Simulation summary

## a-SiO2 with 4.1 surface OH sites per nm², band of the umbrella of CH3 bonded to O (3 modes per cell) at the reacting site before the step O-H* + O-Hf(OMe)3* → (O)2Hf(OMe)2* + MeOH (earlier: Hf(OMe)4 monomer binds at O-H and loses OMe as MeOH), 1.5 nm² cell
GGA-PBEsol results
remark: not checked against measurements; one small patch, and a learned potential made the glass; rough, from few k-points
infrared intensity (per cell, summed over both in-plane directions): 4.1 km/mol

## (110) silicon with a SiO2 overlayer, Si dangling bond (backed by three Si, a centre of the Pb family) near the interface, 0.7 Å into the Si from interface 2, total charge 0, reaction: Si• + HF → Si-F + H
HISS results
remark: one path at one site in one model; an end point may not be fully relaxed; not checked against measurements
reaction energy from separated reactants to separated products: 0.49 eV

## the gas-phase reaction RuH2(PF3)4 → RuH2(PF3)3 + PF3
a collision-limit estimate on CCSD(T)//PBE0-D3(BJ) with Lindemann falloff results
remark: not checked against measurements
log10 of an upper bound on the rate constant in s⁻¹ (300 °C, in 100 Pa of N2): 2.0

## ordered Ga0.5Al0.5Sb (space group P-4m2), antimony-site germanium, an ordered alloy
DD-RSH-CAM results
remark: this method missed its lab check
highest stable charge: 0.00 e
lowest stable charge: -1 e

## reaction intermediate along the gas-phase insertion pathway from MoO2Cl2 and GeH2 to MoO2(GeH2Cl)Cl, singlet, with both the old and the new bonds
PW6B95-D3(BJ)//ωB97X-D3(BJ) results
remark: not checked against measurements
enthalpy at 298 K relative to the separated reactants: -132.7 kJ/mol

## Sn on In's site with added F near the interface of amorphous HfO2 on amorphous In2O3, 6.6 Å into the amorphous In2O3 from interface 1
r²SCAN results
remark: one site in one model; shallow levels aren't counted; the passivant doesn't stay bonded at the defect; includes a wider rearrangement of the stack
stable charge with the Fermi level at the VBM of amorphous In2O3: 2 e
stable charge with the Fermi level at the CBM of amorphous In2O3: 0.00 e

## one fluorine atom introduced into the amorphous Ru80P20 structure, mean over cells, without zero-point energy
PBEsol on rescaled r²SCAN geometries results
remark: not checked against measurements; a most stable site has a host atom moved to another place, and a lower one may have been missed; a learned potential made the glass
solution energy at the most stable site (per atom, from F2 gas): -0.54 eV

## NH3* + Br* → NH2* + HBr* reaction on the (131) facet of C54-phase TiSi2 (Si/Ti-terminated, a < b < c)
RPBE//rev-vdW-DF2 results
activation barrier from the separately adsorbed reactants: 2.35 eV

## amorphous In-Ga-Zn oxide (In:Ga:Zn = 1:3:2), O atom (neighbours Ga at 1.92 Å (which has 4 O), Ga at 2.02 Å (4 O), Zn at 2.04 Å (4 O), Zn at 2.14 Å (4 O)), defect-free, quenched sample 8, 1 eV broadening, energy scale calibrated to ZnO's measured peak
r²SCAN with half a core hole results
remark: such values missed their lab check; a learned potential made the glass
onset of the O K-edge absorption (where the cross-section reaches 0.25 Mb): 532.89 eV
centroid of the O K-edge absorption (over 528 to 548 eV): 538.61 eV
peak energy of the O K-edge absorption (1st of 2 peaks): 535.1 eV
peak energy of the O K-edge absorption (2nd of 2 peaks): 544.2 eV

## the reaction CNH* → NH* + C* on Si-terminated HfSi(210) (axes b < c < a)
rev-vdW-DF2 results
remark: not checked against measurements; the surface itself rearranges
reaction energy (each species adsorbed separately): -0.61 eV

## rhenium (space group P63/mmc), yttrium substitutional
r²SCAN results
Bader charge of Y: 1.41 e
magnetic moment of Y: 0 μB
relaxation volume: 9.7 Å³
shortest Y-Re distance: 2.86 Å

## fluorinated α-Al2O3(0001) with 10.2 F/nm², reaction Al* + 3 F* + NMe3(g) → Al vacancy + AlF3(NMe3)(g) at a top Al atom (originally bonded to 3 F and 3 O), in a rebuilt form of the surface, 1.37 nm² cell
r²SCAN+rVV10 results
remark: not checked against measurements; the surface has many rebuilt forms, and lower ones may exist
overall reaction energy per atom removed: 2.67 eV

## diamond (carbon), complex of a silicon substitutional and a magnesium substitutional, charge -1, spin 1/2, about Cs symmetry, nucleus: C with 4 C at 1.51 to 1.55 Å, 4.41 Å from the atom with the most spin, mean of 2 alike
r²SCAN on HSE06 geometries results
net spin on the atom (in its Voronoi cell): 0.011 electrons

## NH2/H-terminated GaN(10-10) (one NH2 on each surface Ga, one H on each surface N), band of the antisymmetric N-H stretch of hydrogen-bonded NH2 bonded to Ga (one mode per cell) at the reacting site after the step N-H* + SiMe3(NMe2) → N-SiMe3* + HNMe2, 1.0 nm² cell
GGA-PBEsol results
remark: another conformer than in r2SCAN+rVV10; the product may have lower forms
harmonic wavenumber: 3436 cm-1

## glassy InGaZnO4, H atom (neighbours In at 1.80 Å (which has 4 O), In at 2.30 Å (5 O); nearest O at 2.65 and 2.77 Å) at an O vacancy holding one H (charge 0; as H on metal; the missing O was bonded to 3 In; nearest metals In at 2.0 Å, In at 2.2 Å, In at 2.3 Å, Zn at 3.1 Å and In at 3.1 Å)
r²SCAN results
remark: a learned potential made the glass; the structure isn't a minimum in HSE06; it may ionize in a larger cell; this form is never the stable one in HSE06
net s spin on the atom (in its PAW sphere): 0.020 electrons

## elementary step Al(CH3)F2* → AlF2* + CH3* on RuAl(110) with mixed Al/Ru termination
RPBE//rev-vdW-DF2 results
remark: this method puts whole depositions too far uphill
reaction energy (each species adsorbed separately): 0.00 eV

## diamond cubic Si (space group Fd-3m), Se on Si's site, neutral, 1e20 defects/cm³
r²SCAN + T-matrix and Boltzmann transport results
remark: this method missed its lab check; rough, as its electronic state depends on the k-points; sensitive to a small gap between the defect's levels
reduction of the lattice thermal conductivity at 300 K: 59 %
added thermal resistivity at 300 K: 8.9 m K/kW

## vacuum-separated ZrO2 (-111) slab containing 6 cation layers and constructed from the monoclinic structure (space group P21/c), with 2 H2O taken up on each face, doped with 2 Gd for Zr and 1 O vacancy per 44 Å² cell, dopants in the outermost cation layer
LDA on r²SCAN+rVV10 geometries results
remark: not checked against measurements
solution energy (taking up bixbyite Gd2O3 and giving off monoclinic ZrO2): -0.293 eV per Gd

## zinc blende indium monophosphide, complex of interstitial hydrogen and indium-site magnesium, charge 0, C3v symmetry, local vibrational mode: the 6th highest of 8, 2-fold degenerate, in a phonon gap
r²SCAN results
remark: the cell may be too small
share of the mode's kinetic energy (on a P 1.41 Å from the defect's H): 0.40
share of the mode's kinetic energy (on the defect's H): 0.27
share of the mode's kinetic energy (on a nearby In): 0.04
share of the mode's kinetic energy (on a P 2.46 Å from the defect's Mg, the higher in share of 2 such): 0.03
share of the mode's kinetic energy (on a P 2.46 Å from the defect's Mg, the lower in share of 2 such): 0.02

## monoclinic hafnium(IV) oxide (space group P21/c), hafnium-site iridium, charge -2, spin 1/2, about C1 symmetry, nucleus: Hf with 7 O at 2.04 to 2.30 Å, 3.59 Å from the atom with the most spin
DD-PBE0 on HSE06 geometries results
remark: this charge is never the stable one
net spin on the atom (in its Voronoi cell): 0.007 electrons

## amorphous In-Ga-Zn-O (In:Ga:Zn = 3:1:1), Zn atom (bonded to 3 O; to 4 O without the defect; 2.42 Å from the defect) at an O vacancy (charge 0; the missing O was bonded to 3 In and 1 Zn; nearest metals In at 1.8 Å, In at 2.1 Å, Zn at 2.4 Å, In at 2.4 Å and Ga at 2.9 Å)
LAK on r²SCAN geometries results
remark: such values missed their lab check; a learned potential made the glass
quadrupole coupling C_Q of ⁶⁷Zn: 54.4 MHz

## gas-phase reaction MoOCl4 + Si(OH)3(Si(OH)3) → MoO(Si(OH)3)Cl3 + SiCl(OH)3, second reactant: a molecular model of an oxygen vacancy, which is an Si-Si bond; surface modeled: silica
r²SCAN-D4 on a saddle from the learned potential OrbMol-v2 results
remark: not checked against measurements; DFT didn't confirm this saddle
transition-state electronic energy relative to the separated reactants (singlet path): 83.6 kJ/mol

## cubic Y2O3 (space group Ia-3), Si on Y's site next to a vacancy of Y, charge -1, spin 1/2, on the Y site with 6 O at a mean 2.28 Å and the Y site with 6 O at a mean 2.28 Å, about C1 symmetry, nucleus: Y with 6 O at 2.24 to 2.35 Å, 5.32 Å from the atom with the most spin
HSE results
remark: this charge is never the stable one; the isotropic part lacks core polarization
principal ⁸⁹Y hyperfine value (smallest in size): -0.47 MHz
principal ⁸⁹Y hyperfine value (middle in size): -0.47 MHz
principal ⁸⁹Y hyperfine value (largest in size): -0.99 MHz

## GaAs (F-43m) with Tl on 6.25% of the Ga sites (1.4×10²¹ cm⁻³), periodic array of neutral dopants, at the undoped r2SCAN lattice, no spin-orbit coupling
r²SCAN results
remark: not checked against measurements
calculated band gap of the undoped host: 0.925 eV
calculated gap between the doped cell's filled and empty bands (at the sampled k-points): 0.849 eV